compound	symmetry	system	functional	remark	electron effective mass [m₀]	experimental value
cubic cesium calcium bromide	-	-	TASK	-	0.82	-
monoclinic O₅TiW	Pm, no. 6	+1% (001) biaxial strain	optB88-vdW	doubtful	0.74	-
orthorhombic Cd₄STe₃	Pmm2, no. 25	-	DFT-PBEsol	-	0.06	-
trigonal Ga₄SSe₃	P3m1, no. 156	-	PBE+D3(BJ)	-	0.14	-
monoclinic LaLuNbO₈Ta	P2, no. 3	-	DFT-r2SCAN	doubtful	2.95	-
orthorhombic HfO₈SnZr₂	Amm2, no. 38	+2.25% [001]/[100] shear strain	DFT-PBEsol	-	0.53	-
monoclinic C₂GeSn	Cm, no. 8	-	TASK	-	0.18	-
monoclinic GeMgO₆Sc₂	P2₁/c, no. 14	P = 10 GPa	DFT-r2SCAN	-	1.90	-
B2NP	Pmm2	-	PBE+D3(BJ)	doubtful: the k-points may have missed a band edge, or a crossing of bands	0.58	-
rhombohedral GeMgO₆Ti₂	R3, no. 146	-	TPSS	doubtful	2.44	-
Ge2Si	Pmn21	-	DFT (LDA)	-	0.26	-
monoclinic CdPb₂Te₃	C2, no. 5	-	AM05	-	0.21	-
rhombohedral AsS₃Tl₃	R3m, no. 160	+4.5% [0001]/[112̄0] shear strain	DFT-PBE	-	0.33	-
rhombohedral O₆SnTiZn₂	R3, no. 146	in the Cd₂TiSnO₆ lattice	mBJ	-	0.66	-
hexagonal C₂SiZr	P6₃mc, no. 186	-	DFT-PBEsol	-	0.21	-
triclinic AgAlF₁₂Pt₂	P1̄, no. 2	-	DFT-r2SCAN	doubtful	4.23	-
tetragonal Al₂O₆SrTi	I4̄2m, no. 121	-	DFT-PBE	-	1.34	-
moschelite (mercurous iodide)	-	uniaxially strained by -0.75% along [100]	LAK	-	0.21	-
tetragonal O₉Pb₃Ti₂Zr	P4mm, no. 99	uniaxial ε_[110] = +3%, ε⊥ = 0	DFT-PBE	-	0.97	-
monoclinic AlGa₃InN₅	Cm, no. 8	-	DFT-PBEsol	-	0.26	-
M'-yttrium tantalate	P2/c, no. 13	+2% (100) biaxial strain	DFT-PBE	doubtful: the differences between the cells may be largely numerical noise or rounding	1.78	-
trigonal AlAs₂Ga₅P₄	P3m1, no. 156	uniaxially strained by +1.6% along [112̄0]	WC	doubtful: the result may have an error that comes from the set-up or the analysis	0.23	-
monoclinic HfO₃Zn	Cm, no. 8	-	DFT-r2SCAN	-	0.39	-
trigonal HgMg₅S₆	P3m1, no. 156	-	DFT-PBEsol	-	0.23	-
monoclinic O₃RuTi	Cc, no. 9	-	revTPSS	-	1.36	-
monoclinic Ge₂O₈TiZr	P2, no. 3	-	DFT-r2SCAN	-	1.79	-
Sc2Ga2AlN5	I4mm	-	DFT-PBEsol	doubtful: the gap is so narrow that the bands may be inverted	0.22	-
cubic AuI₆K₂Lu	Fm3̄m, no. 225	-	DFT-PBEsol	-	0.17	-
moissanite-6H (silicon carbide)	-	-0.8% (0001) biaxial strain	mBJ	-	0.63	unstrained SiC (6H, P63mc): electron mass = 0.61 m_e
rhombohedral BiLi₂NbO₆	R3̄, no. 148	uniaxially strained by -1.5% along [0001]	DFT-PBEsol	-	0.70	-
2H-tin disulfide	P3̄m1, no. 164	+0.8% (0001) biaxial strain	PBE+D3(BJ)	-	0.39	-
tetragonal BaHf₄O₁₂PbSr₂	I4/mmm, no. 139	+1% (001) biaxial strain	DFT-PBEsol	-	0.77	-